DFT results

transition-state theory on r²SCAN+rVV10 with PBEsol's prefactor predicts that one adsorbed indium atom at a step with a triangular microfacet (B type) on the (111) surface of platinum (remark: this method missed its lab check on barriers; the slab's magnetism may be an artefact) has an edge-diffusion jump rate per path along the base of the step at 25 °C of 3.3e+07 s⁻¹, an edge-diffusion jump rate per path along the base of the step at 100 °C of 2.9e+08 s⁻¹, an edge-diffusion jump rate per path along the base of the step at 250 °C of 3.4e+09 s⁻¹ and an edge-diffusion jump rate per path along the base of the step at 400 °C of 1.3e+10 s⁻¹.
transition-state theory on RPBE with r²SCAN+rVV10's prefactor gives an isolated Pt adatom at the A-type step (square microfacet) of Au(111) (remark: the same calculation in r2SCAN+rVV10 missed its lab check on barriers) an edge-diffusion jump rate per path along the base of the step at 25 °C of 7.8 s⁻¹, an edge-diffusion jump rate per path along the base of the step at 100 °C of 1600 s⁻¹, an edge-diffusion jump rate per path along the base of the step at 250 °C of 740000 s⁻¹ and an edge-diffusion jump rate per path along the base of the step at 400 °C of 2.2e+07 s⁻¹.
transition-state theory on RPBE with PBEsol's prefactor gives a single Cr adatom at a B step (with a triangular microfacet) of Pd(111) (remark: the same calculation in r2SCAN+rVV10 missed its lab check on barriers; the adatom is metastable, as it's lower once it enters or rearranges the surface; the slab's magnetism may be an artefact) an edge-diffusion jump rate per path along the base of the step at 25 °C of 3.2e+06 s⁻¹, an edge-diffusion jump rate per path along the base of the step at 100 °C of 5e+07 s⁻¹, an edge-diffusion jump rate per path along the base of the step at 250 °C of 1.1e+09 s⁻¹ and an edge-diffusion jump rate per path along the base of the step at 400 °C of 6.3e+09 s⁻¹.
transition-state theory on r²SCAN+rVV10 predicts that a single Fe adatom at a B step (with a triangular microfacet) of Cu(111) (remark: this method missed its lab check on barriers) has an edge-diffusion jump rate per path along the base of the step at 25 °C of 150000 s⁻¹, an edge-diffusion jump rate per path along the base of the step at 100 °C of 4.4e+06 s⁻¹, an edge-diffusion jump rate per path along the base of the step at 250 °C of 2.1e+08 s⁻¹ and an edge-diffusion jump rate per path along the base of the step at 400 °C of 1.8e+09 s⁻¹.
transition-state theory on PBEsol predicts that an isolated Pd adatom at the A-type step (square microfacet) of Ru(0001) (remark: the same calculation in r2SCAN+rVV10 missed its lab check on barriers) has an edge-diffusion jump rate per path along the base of the step at 25 °C of 260 s⁻¹, an edge-diffusion jump rate per path along the base of the step at 100 °C of 30000 s⁻¹, an edge-diffusion jump rate per path along the base of the step at 250 °C of 6.4e+06 s⁻¹ and an edge-diffusion jump rate per path along the base of the step at 400 °C of 1.3e+08 s⁻¹.
transition-state theory on PBEsol with r²SCAN+rVV10's prefactor gives a single In adatom at a B step (with a triangular microfacet) of Ir(111) (remark: the same calculation in r2SCAN+rVV10 missed its lab check on barriers) an edge-diffusion jump rate per path along the base of the step at 25 °C of 5.1e+06 s⁻¹, an edge-diffusion jump rate per path along the base of the step at 100 °C of 6.5e+07 s⁻¹, an edge-diffusion jump rate per path along the base of the step at 250 °C of 1.2e+09 s⁻¹ and an edge-diffusion jump rate per path along the base of the step at 400 °C of 6e+09 s⁻¹.
transition-state theory on RPBE with PBEsol's prefactor predicts that a single Sb atom adsorbed at a close-packed step of Ta(110) (remark: the same calculation in r2SCAN+rVV10 missed its lab check on barriers) has an edge-diffusion jump rate per path along the base of the step at 25 °C of 590 s⁻¹, an edge-diffusion jump rate per path along the base of the step at 100 °C of 50000 s⁻¹, an edge-diffusion jump rate per path along the base of the step at 250 °C of 8e+06 s⁻¹ and an edge-diffusion jump rate per path along the base of the step at 400 °C of 1.3e+08 s⁻¹.
transition-state theory on RPBE predicts that one adsorbed titanium atom at a step with a triangular microfacet (B type) on the (0001) surface of cobalt (remark: the same calculation in r2SCAN+rVV10 missed its lab check on barriers; the search for paths was incomplete; only a scale, as the barrier is under 3 kT) has an edge-diffusion jump rate per path along the base of the step at 250 °C of 2.1e+11 s⁻¹ and an edge-diffusion jump rate per path along the base of the step at 400 °C of 3.4e+11 s⁻¹.
transition-state theory on PBEsol with r²SCAN+rVV10's prefactor predicts that an isolated Mn adatom at the A-type step (square microfacet) of Al(111) (remark: the same calculation in r2SCAN+rVV10 missed its lab check on barriers; the adatom is metastable, as it's lower once it enters or rearranges the surface) has an edge-diffusion jump rate per path along the base of the step at 25 °C of 8800 s⁻¹, an edge-diffusion jump rate per path along the base of the step at 100 °C of 480000 s⁻¹, an edge-diffusion jump rate per path along the base of the step at 250 °C of 4.5e+07 s⁻¹ and an edge-diffusion jump rate per path along the base of the step at 400 °C of 5.6e+08 s⁻¹.
transition-state theory on r²SCAN+rVV10 with PBEsol's prefactor gives an isolated Mn adatom at the A-type step (square microfacet) of Rh(111) (remark: this method missed its lab check on barriers; the slab's magnetism may be an artefact) an edge-diffusion jump rate per path along the base of the step at 25 °C of 450000 s⁻¹, an edge-diffusion jump rate per path along the base of the step at 100 °C of 1.1e+07 s⁻¹, an edge-diffusion jump rate per path along the base of the step at 250 °C of 4.6e+08 s⁻¹ and an edge-diffusion jump rate per path along the base of the step at 400 °C of 3.5e+09 s⁻¹.
transition-state theory on r²SCAN+rVV10 with PBEsol's prefactor gives a single Nb atom adsorbed at a close-packed step of V(110) (remark: this method missed its lab check on barriers) an edge-diffusion jump rate per path along the base of the step at 25 °C of 6.9e+06 s⁻¹, an edge-diffusion jump rate per path along the base of the step at 100 °C of 8.9e+07 s⁻¹, an edge-diffusion jump rate per path along the base of the step at 250 °C of 1.6e+09 s⁻¹ and an edge-diffusion jump rate per path along the base of the step at 400 °C of 8.2e+09 s⁻¹.
transition-state theory on PBEsol with r²SCAN+rVV10's prefactor gives one adsorbed cobalt atom at a step with a triangular microfacet (B type) on the (111) surface of silver (remark: the same calculation in r2SCAN+rVV10 missed its lab check on barriers) an edge-diffusion jump rate per path along the base of the step at 25 °C of 3.5e+06 s⁻¹, an edge-diffusion jump rate per path along the base of the step at 100 °C of 5.1e+07 s⁻¹, an edge-diffusion jump rate per path along the base of the step at 250 °C of 1.1e+09 s⁻¹ and an edge-diffusion jump rate per path along the base of the step at 400 °C of 6.1e+09 s⁻¹.
transition-state theory on r²SCAN+rVV10 predicts that one adsorbed bismuth atom at a step with a triangular microfacet (B type) on the (0001) surface of zinc (remark: this method missed its lab check on barriers; the adatom is metastable, as it's lower once it enters or rearranges the surface) has an edge-diffusion jump rate per path along the base of the step at 25 °C of 4.8e+06 s⁻¹, an edge-diffusion jump rate per path along the base of the step at 100 °C of 5.9e+07 s⁻¹, an edge-diffusion jump rate per path along the base of the step at 250 °C of 1e+09 s⁻¹ and an edge-diffusion jump rate per path along the base of the step at 400 °C of 5.1e+09 s⁻¹.
transition-state theory on r²SCAN+rVV10 with PBEsol's prefactor gives a single Hf atom adsorbed at a close-packed step of Nb(110) (remark: this method missed its lab check on barriers; the slab's magnetism may be an artefact) an edge-diffusion jump rate per path along the base of the step at 25 °C of 4.1e+06 s⁻¹, an edge-diffusion jump rate per path along the base of the step at 100 °C of 5.5e+07 s⁻¹, an edge-diffusion jump rate per path along the base of the step at 250 °C of 1.1e+09 s⁻¹ and an edge-diffusion jump rate per path along the base of the step at 400 °C of 5.4e+09 s⁻¹.